DFT results

* tetragonal Nb5Ge3: r2SCAN meta-GGA volumetric mass density 8.50 g/cm3, signed distance to the hull of all other phases (positive above) 13 meV/atom, energy of cohesion 6.02 eV per atom, density of states at the Fermi energy 0.45 per eV per atom [experimental value: density = 8.55 g/cm³ (W5Si3 type, X-ray density)]